Calculated properties

Within rVV10, Ge2V2Te5 (P3m1) (remark: doubtful) is found to have a density of states within about 0.4 eV of the Fermi level of 0.651 states/eV per atom and a spin polarisation near the Fermi level of 81.88 %. orthorhombic Fe$_{2}$CoPd$_{2}$Ni (Amm2, no. 38) (-1.5% strain applied along the [010] axis) was studied in GGA-PBE, where its volume equals 12.8 Å³ per atom. La4Pd3O10 (I4/mmm) (on the lattice of La4Ni3O10) was studied in GGA-PBEsol, where its mean distance to the nearest neighbour equals 2.065 Å and its mean distance from the Pd site to its 6 nearest neighbours equals 1.952 Å. h-TiAl$_{2}$ (+2.4% strain applied along the [100] axis) was studied in optB88-vdW (remark: without LO-TO splitting), where its highest zone-center phonon equals 335 cm⁻¹. rhombohedral NbReS$_{4}$ (R3m, no. 160) (P = 1.5 GPa) was studied in PBE+D3(BJ), where its density of states within about 0.2 eV of the Fermi level equals 0.593 states/eV per atom, its spin polarisation near the Fermi level equals 14.68 % and its largest spin moment on one atom equals 0.253 μB. La2V2O9 (C2/m) was studied in GGA-PBEsol, where its lattice constant a equals 14.98 Å, its lattice constant b equals 3.709 Å, its lattice constant c equals 6.407 Å, its density equals 5.122 g/cm³, its mean distance to the nearest neighbour equals 1.912 Å and its β of the conventional cell equals 107.5 °. Within PET-MAD-S 1.6 (machine-learned potential), tetragonal ordered Zr$_{0.25}$Ti$_{0.75}$O$_{2}$ (P$\bar{4}$m2, no. 115) (-3% strain applied along the [001] axis) is found to have an energy relative to the unstrained cell of 4.353 meV/atom and a uniaxial stress, positive in tension of -3.919 GPa. Within MACE-MPA-0 (machine-learned potential), monoclinic ordered Mg$_{0.75}$Zn$_{0.25}$O (C2/m, no. 12) (ordered C2/m structure with 46% unlike-atom pairs) is found to have a volume of 9.8 Å³ per atom. Within DFT-LDA, monoclinic ordered HfS$_{0.5}$SeTe$_{0.5}$ (Cm, no. 8) (-1.2% strain applied along the [001] axis) is found to have a density of states within about 0.4 eV of the Fermi level of 0.162 states/eV per atom. Within rev-vdW-DF2, tetragonal ordered Mg$_{0.5}$Cd$_{0.5}$GeO$_{2}$ (P4mm, no. 99) is found to have a calculated smallest direct gap of 2.000 eV. orthorhombic HfNbTi$_{2}$O$_{8}$ (Pmmm, no. 47) was studied in r2SCAN meta-GGA, where its largest spin moment on one atom equals 0.331 μB. As measured, Mg0.4Zn0.6O (alloy, wurtzite, P63mc) has an optical gap of 4.35 eV (film, 298 K, approximate, excitonic absorption edge, barrier layers, optical transmittance). tetragonal ordered Mg$_{0.4}$Zn$_{0.6}$O (I$\bar{4}$m2, no. 119) (ε = +1.5% along [001], all other strain components zero) was studied in DFT-LDA, where its calculated smallest direct gap equals 1.236 eV. rhombohedral In$_{3}$Ga$_{4}$P$_{7}$ (R3m, no. 160) was studied in GGA-PBEsol, where its formation energy equals -0.28 eV per atom. Within GGA-PBEsol, a sheet of BiSbSe$_{3}$ (remark: doubtful) is found to have an ionization energy of 5.67 eV. Within PET-MAD-S 1.6 (machine-learned potential), a sheet of Sn$_{2}$PtS$_{4}$Se$_{2}$ (biaxial strain ε$_{∥}$ = -1.6%) is found to have a lowest optical phonon at the zone centre (negative if imaginary) of 53.18 cm⁻¹. trigonal ordered In$_{0.25}$Al$_{0.75}$P (P3m1, no. 156) (+3% (11$\bar{2}$0) biaxial strain) was studied in PBEsol0, where its calculated band gap equals 2.49 eV.